Calculated properties

Ga2InO6Sc in Cm, biaxial ε∥ = -1%, (001) plane by DFT-PBE => computed band gap 1.98 eV
C5Hf2NbTa2 in R-3m by DFT-PBE => computed band gap 0.00 eV
InO3Sc in R-3 by DFT (LDA) => computed band gap 3.42 eV
MoSe4W, free-standing 2D crystal, biaxial strain ε∥ = +0.5% by PBE+SOC => computed band gap 1.34 eV